Computed values

formula & symmetry & case & functional & remark & result \\
\hline
Mn substituting for Co at the Σ5 (310)[001] symmetric tilt grain boundary in fluorite CoSi2 & - & one solute atom per 0.89 nm² & RPBE & not checked against measurements & solute binding energy at the most stable site relative to a substitutional site in bulk CoSi$_2$, negative if bound -1.06 eV \\
bare Mo(110) & - & band of the antisymmetric deformation of CH3 bonded to Mo and Si (mixed with the umbrella of CH3 bonded to Mo and Si; the lower in wavenumber of 2 such; one mode per cell) at the reacting site after the step SiMe3(NMe2) → SiMe3* + NMe2*, 1.1 nm² cell & PBEsol & not checked against measurements; the product may have lower forms & IR intensity per cell with the field normal to the surface 0.0 km/mol \\
cluster of 4 Pd atoms on the clean rutile TiO$_2$(110) surface & - & lowest-energy geometry found, no chemical reaction with the support & r2SCAN+rVV10 & this method missed its lab check; depends on the slab's thickness & energy gain per atom on clustering of isolated adatoms (positive if clustering is favorable) 0.85 eV; reaction energy for cluster(N) → cluster(N−1) + isolated adatom, all adsorbed 1.42 eV; average binding energy per atom of the supported cluster, free-atom reference (positive = bound) 2.86 eV; E$_{frag}$ (2 + 2 atoms, fragments adsorbed) 1.95 eV \\
gaseous Fe(OH) & - & name: hydroxoiron & binary-encounter-Bethe (BEB) theory on G0W0 levels//ωB97X-D3(BJ) & not checked against measurements; a ground state's spin is unsure & maximum total EI cross section 6.26 Å²; electron ionization (EI) cross-section peak energy 86 eV \\
β-Si3N4(0001) with 6.0 NH2 and 6.0 NH per nm² & - & band of the symmetric N-H stretch of weakly hydrogen-bonded NH2 bonded to Si (3 modes per cell) at the reacting site before the step N-H* + Ru(EtCp)(dmpd) → N-Ru(EtCp)* + Hdmpd (dmpd = 2,4-dimethylpentadienyl), 1.5 nm² cell & rev-vdW-DF2 & - & avg. bond length (stretching bonds) 1.021 Å \\
amorphous oxide with a metal composition of In:Ga:Zn = 1:3:2 & - & O atom (bonded to 3 Ga; to 2 Ga without the defect; 2.83 Å from the defect) at an O vacancy with one H 3.6 Å away (charge -1; as H on metal; the missing O was bonded to 1 Ga and 3 Zn; the metals nearest to the vacant site are Zn at 1.2 Å, Ga at 1.6 Å, Zn at 2.4 Å, Ga at 3.0 Å and Ga at 3.5 Å) & LAK on r2SCAN geometries & such values missed their lab check; a learned potential made the glass; metals trap two of the electrons, and in HSE06 such forms are almost never as stable as charge +1 & nuclear quadrupole coupling constant C_Q of ¹⁷O 3.87 MHz \\
m-hafnia & - & N–Sr defect pair (N$_\text{O}$–Sr$_\text{Hf}$), charge +2, spin 1/2, on the O site with 3 Hf at a mean 2.08 Å, about C1 symmetry, nucleus: O with 1 N at 1.38 Å and 3 Hf at 2.24 to 2.37 Å, 1.38 Å from the atom with the most spin & HSE06 & - & site-projected net spin of p character (PAW sphere) 0.076 electrons \\
4H-silicon carbide & P6$_3$mc & Mg–Ti defect pair (Mg$_\text{Si}$–Ti$_\text{Si}$), on two quasi-cubic Si lattice sites, total spin moment 1 μB in the -1 charge state and 0 μB in the -2 charge state & HISS & such values missed their lab check & full width at half maximum of the emission band at 0 K for electron capture at charge -1 0.47 eV; 0 K emission peak width (FWHM) for capture of a VBM hole by the -2 charge state 0.42 eV \\
gas-phase protolysis TaH3Cp2 + HBr → TaH2Cp2Br + H2 & - & - & ωB97M-V//ωB97X-D3(BJ) & this method missed its lab check on activation energies & enthalpy of activation at 298 K (singlet pathway, from separated reactants) 50.2 kJ mol⁻¹ \\
the reaction Ni(EtCp)2* → Ni(EtCp)* + (EtCp)* on Ni/Si-terminated NiSi(111) precovered with 2.6 H per nm² & - & 1.54 nm² cell & RPBE//rev-vdW-DF2 & DFT didn't follow the whole path; the clean surface's value is doubtful & E$_{TS}$(covered) − E$_{TS}$(clean), both relative to the gas phase 0.76 eV \\
the reaction Al(N(CH3)2)I2* → AlI2* + N(CH3)2* on Al/Cu-terminated η2-CuAl(001) (axes b < c < a) & - & - & harmonic transition-state theory on optB88-vdW//rev-vdW-DF2 & the same calculation in rev-vdW-DF2 missed its lab check on barriers; the saddle has no imaginary mode on a rigid slab & log10 of the forward rate constant in s⁻¹ at 200 °C 4.7; log10 of the forward rate constant in s⁻¹ at 300 °C 6.3; log10 of the forward rate constant in s⁻¹ at 400 °C 7.4; log₁₀(k_−1/s⁻¹), reverse step, per site with θ = 1 for each reacting adsorbate, T = 300 °C 9.6; common logarithm of the reaction probability per molecule striking the surface from the gas at 300 °C 0.0 \\
GeS$_2$ (amorphous) & - & reaction Ge-S + H2 → Ge-H + H-S of one molecule with one Ge-S bond, attack on Ge bonded to 4 S, cleaving one typical 2.26 Å bond to S that bridges 2 Ge at 83° & rev-vdW-DF2 on r2SCAN+rVV10 geometries & not checked against measurements; a learned potential made the glass & E(pre-reaction complex) − E(empty glass) − E(free molecule) -0.05 eV \\
In-Ga-O in the amorphous phase (In:Ga at. ratio 2:1) & - & In atom (bonded to 6 O; 3.43 Å from the defect) at interstitial H (charge -1; as a hydroxyl; nearest metals In at 2.6 Å, In at 2.6 Å, In at 2.8 Å, In at 2.9 Å and In at 3.3 Å) & HSE06 on r2SCAN geometries & such values missed their lab check, which had only other elements; a learned potential made the glass; metals trap two of the electrons, and in HSE06 such forms are almost never as stable as charge +1 & C_Q(¹¹⁵In) 294 MHz \\
α-quartz SiO2(10-10) with 7.6 vicinal silanols per nm² & - & reaction O-H* + Si2Cl6 → O-Si(SiCl3)Cl2* + HCl (first ligand exchange; SiCl3 = trichlorosilyl), slab area 1.31 nm² per cell & rev-vdW-DF2//r2SCAN+rVV10 & r2SCAN+rVV10 missed its lab check on barriers & activation energy from the adsorbed state 0.68 eV; barrier height measured from the separated reactants 0.19 eV; reverse activation barrier E$_a$,r with respect to the adsorbed products 0.44 eV; overall activation energy (maximum energy increase from any state to any later state, including desorption) 0.68 eV \\
Mo on the Ru site at the coincidence interface between RuAl(110) and Ta-terminated TaN(0001) in the WC structure & - & A = 1.51 nm² per solute, coincidence lattice of 6:10 surface meshes, azimuthal rotation 24.7°, TaN strained by 1.6% and -0.5% & RPBE & the same calculation in r2SCAN missed its lab check; an idealized interface, with no sites tried inside the TaN; the conductor would break within itself first & ΔW$_{sep}$ per solute atom (Rice-Wang), solute on the TaN fracture surface, negative for embrittlement 0.31 eV \\
α-Al$_2$O$_3$(0001), initially bare, with O replaced by 2 Cl at 5.1 per nm² & - & recoil ejection of AlCl from the surface, kick along the outward normal to the group fragment of 1 Al and 1 Cl as a whole with ligands that it shared with its neighbours, which has 2 Al-O, 2 Al-Cl and 1 Cl-Al bonds to the surface and whose Al lies 4.32 Å below the highest atom, 1.37 nm² cell at 0 K, one trajectory after a recoil of 9.972 eV, the departing fragment being the kicked atoms with any ligands that hung on them, less any that have broken away & r2SCAN molecular dynamics & may be off, as the trajectory didn't conserve energy well & maximum backward pull on the departing fragment 6.71 eV/Å; height of the departing fragment above its starting position at the greatest restoring force 4.49 Å \\
In-Ga-O in the amorphous phase (In:Ga at. ratio 1:1) & - & In atom (with a share of the trapped electrons; neighbours O at 2.13, 2.19 and 2.28 Å; nearest metal Ga at 3.42 Å; 2.4 Å from the defect) at interstitial H (charge -1; as a hydroxyl; nearest metals In at 2.4 Å, Ga at 2.4 Å, Ga at 2.5 Å, Ga at 2.8 Å and Ga at 3.1 Å) & r²SCAN & such values missed their lab check, which had only other elements; a learned potential made the glass; it may ionize in a larger cell; metals trap two of the electrons, and in HSE06 such forms are almost never as stable as charge +1 & C_Q(¹¹⁵In) -299 MHz; EFG asymmetry parameter η 0.22 \\
Ta substituting for Al at the Σ3 (111)[1-10] symmetric tilt grain boundary in CsCl-type NiAl & - & one solute atom per 0.57 nm² & RPBE & not checked against measurements; the fracture surfaces are metastable & change in ideal work of separation per segregant atom, Rice-Wang thermodynamic model, segregant remaining at its as-fractured site (negative if embrittling) 1.19 eV \\
gaseous GaH3(CO) & - & name: carbonyltrihydridogallium & binary-encounter-Bethe (BEB) theory on G0W0 levels//ωB97X-D3(BJ) & this method missed its lab check & maximum total EI cross section 7.25 Å² \\
gas-phase protolysis SiH(N(CH3)2)3 + HI → SiI(N(CH3)2)3 + H2 & - & - & ωB97X-D3(BJ) & - & change in entropy from reactants to products at 298 K and 1 bar -23.8 J/(mol K); ΔZPVE from reactants to products -5.8 kJ mol⁻¹ \\
zirconium on the silicon site near the interface of o-Hf$_{0.5}$Zr$_{0.5}$O$_2$(100) on a-SiO$_2$ & - & 4-coordinated site (all O) in amorphous SiO$_2$, 1.5 Å away from interface 1 & HSE06 & one site in one model & net spin moment of the cell at charge 0 0.00 Bohr magnetons; length of the shortest bond formed by the Zr atom, with O, charge state 0 1.908 Å; intrinsic atomic orbital charge, Zr atom, q = 0 1.62 e \\
Ge(100)-(2×1) with 0.5 ML OH and 0.5 ML H (one of each on every dimer, OH all on one side of the row) & - & band of the Ge-O stretch of OH bonded to Ge (4 modes per cell) at the reacting site before the step O-H* + HfCl4 → O-HfCl3* + HCl, supercell cross-section 1.3 nm² & PBEsol & not checked against measurements; rough, from few k-points & IR intensity per cell summed over both in-plane directions 110 km/mol \\
hexagonal gallium(III) nitride & P6$_3$mc & interstitial Be at the threading mixed (a+c) dislocation, b = 1/3⟨11-23⟩, line direction [0001], slip plane (1$\bar{1}$00), lowest-energy core found, one defect every 10.4 Å along the line & r²SCAN & - & nearest-neighbour distance of Be in the bulk, charge state +2 1.67 Å; Löwdin charge of Be in the bulk, charge state +2 1.62 e \\
perovskite SrHfO3 with 2 Bi for Sr and 1 Sr vacancy in 8 formula units & - & lowest arrangement found, stress-free, space group Pm, pseudocubic axes a ≤ b ≤ c, single domain at 0 K and fixed strain & LDA & the same calculation in r2SCAN+rVV10 missed its lab check; the cell is polar, so this may be a frozen ferroelectric's response & smallest principal value of the zero-frequency dielectric tensor 28.2; intermediate principal static dielectric constant 35.3; static dielectric constant κ along the highest-permittivity principal axis 40.9 \\
bare bixbyite In$_2$O$_3$(111) & - & band of the symmetric Mo-O stretch of O bonded to In and Mo (one mode per cell) at the reacting site after the step MoO2Cl2 → MoO2Cl* + Cl*, supercell cross-section 1.8 nm² & PBEsol & other bonds also changed, which the equation doesn't show; the product may have lower forms & avg. bond length (stretching bonds) 1.740 Å \\
the reaction TiCpCl3* + SiCl3* → TiCpCl2* + SiCl4* on Si-terminated C49-TiSi2(021) (axes a < c < b) & - & - & rev-vdW-DF2 & this method puts whole depositions too far uphill; an adsorbed state has a lower form, perhaps behind a barrier; the surface itself rearranges & ΔE$_{rxn}$ (species adsorbed separately) -0.73 eV \\
amorphous In-Zn oxide (In:Zn = 1:2) & - & O atom (bonded to 1 In and 2 Zn; 3.14 Å from the defect) at an O vacancy (charge 0; the missing O was bonded to 1 In and 2 Zn; nearest metals Zn at 1.6 Å, Zn at 1.6 Å, In at 1.9 Å, Zn at 3.3 Å and Zn at 3.4 Å) & LAK on r2SCAN geometries & such values missed their lab check; a learned potential made the glass & nuclear quadrupole coupling constant C_Q of ¹⁷O 5.12 MHz \\
SiH$_2$I adsorbed on Co/Si-terminated CoSi(100) precovered with 1.9 (EtCp) per nm² & - & cell cross-section 1.56 nm^2 & RPBE//rev-vdW-DF2 & the same calculation in rev-vdW-DF2 missed its lab check on clean surfaces; the clean surface's cell may differ in width & ΔΔE_ads vs. clean surface (positive = weaker binding) 0.10 eV \\
ZnO & P63mc & wurtzite structure, in uniaxial strain normal to (10-10), lateral lattice held & r²SCAN & - & strain energy at 16.5% tensile strain 185.3 meV per atom; strain energy at 18% tensile strain 213.8 meV per atom; strain energy at 21% tensile strain 257.6 meV per atom \\
aqueous cleavage of the Si-O bond of Si(OH)2-O in the ring Si(OH)2O(SiH2O)2 (a cluster model of strained SiO2) by two HF & - & with 3 extra water molecules treated explicitly, 1 mol L⁻¹ preassembled etchant, via an associative pathway & r2SCAN-D4/SMD//B3LYP-D4 & this method missed its lab check & Gibbs free energy of activation ΔG‡ at 25 °C for the greatest climb from the reactants or any previously reached minimum 48.7 kJ mol⁻¹; log₁₀(k$_{TST}$/s⁻¹) per bond (25 °C, [preassociated etchant] = 1 M) 4.3 \\
MnCl$_2$ bulk phase & R-3m & etch reaction MnCl2(s) + H2O(g) → MnCl(OH)(g) + HCl(g) & HSE06-D3(BJ)//r2SCAN+rVV10 & only r2SCAN+rVV10 has a lab check's verdict & ΔE$_{overall}$ per atom removed 3.34 eV \\
layered hexagonal phase of AlN containing calcium at 16.7% and silicon at 16.7% of the cation sites, constrained to stay flat & - & pinned to the wurtzite polymorph's (0001) surface mesh, biaxial in-plane strain of +2%, cation disorder from a single Al$_{32}$Ca$_8$Si$_8$N$_{48}$ SQS & HSE06 on r2SCAN+rVV10 geometries & this method missed its lab check & theoretical E$_{gap}$ (counting any defect levels) 3.65 eV \\